1. Sc2Ni2SnTe (R3m, #160), at 9 GPa: DFT (PBEsol) average volume per atom 17.2 Å3/atom